Calculations on the reaction [C4H9S]* + Ru(dmbd)(CO)3 → [C4H9S]Ru(dmbd)(CO)2* + CO (Ru(dmbd)(CO)3 = tricarbonyl(2,3-dimethylbutadiene)ruthenium) at a full inhibitor layer of butanethiol (bound by BuSH → C4H9S* + ½ H2; 5.6 per nm²), less one molecule per cell, on clean TiN(100) (1.78 nm² cell, gas at 10 Pa) with transition-state theory on r2SCAN+rVV10 (remark: not checked against measurements; from a constrained structure, not a true saddle; the reference layer relaxed to a lower form; with estimated vibrations) yield a log10 of the reaction probability per collision (250 °C) of -29.1.
With transition-state theory on rev-vdW-DF2//r2SCAN+rVV10, we obtain for the reaction SiH3(nBu) → SiH2(nBu)* + H* (SiH3(nBu) = butylsilane) on clean tungsten (110) surface (1.13 nm² cell, gas at 10 Pa) (remark: this method missed its lab check on sticking probabilities; an upper limit; no saddle was found) a log10 of the reaction probability per collision (250 °C) of 0.0.